Simulation summary

β-Si3N4(0001) with OH and NH coverages of 6.0 and 6.0 nm⁻², etch step (*N)2(*NH)Si(OH) + HF(g) + H2O(g) → (*N)(*NH)SiF(OH) + *NH + H2O(g) (HF breaking the Si-N back bond (to *N), with H2O as the proton's relay), 1.50 nm² supercell | RPBE//r²SCAN+rVV10 (remark: not checked against measurements; a better way to the gas may need less; the surface is metastable, as it has a lower form) | desorption energy E_des of the volatile product 0.18 eV
Si0.5Ge0.5(100) 2×1 with a single Cl bonded to each dimer atom, etch step (*Si)GeCl3 + Cl(g) → *Si• + GeCl4(g) (Cl• breaking the last Ge-Si back bond, from the Ge side; once the site has reacted with 2 Cl2), Ge site, starting bonds (Å): Cl 2.17, Cl 2.18, Cl 2.19, Si 2.53, cell 1.22 nm² | HSE06-D3(BJ)//r²SCAN+rVV10 (remark: not checked against measurements; includes the strain of a crowded layer; one random arrangement of the alloy) | desorption energy of the product molecule 0.44 eV
otherwise clean GaN(10-10), with one Al atom in the nearest like top site that isn't bonded to the site, reaction NH3(g) + CH3* → NH2* + CH4(g) (exchange with a surface group; the molecule's H atom bonds to the surface group's C atom, and the rest of the molecule stays on the surface) at a surface Ga atom, a neighbouring N bears H, 1.32 nm² cell | RPBE//r²SCAN+rVV10 (remark: not checked against measurements; includes a rearrangement after desorption) | desorption energy E_des (gaseous product) -0.59 eV
pristine ZrN(100) surface, etch step *Zr + *NH2 + HF(g) → *Zr-F + NH3(g) (HF turning NH2 into NH3; once the site has reacted with 2 HF), surface unit cell of 1.36 nm² | r²SCAN+rVV10 (remark: not checked against measurements; a better way to the gas may need less) | desorption energy of the product molecule 1.74 eV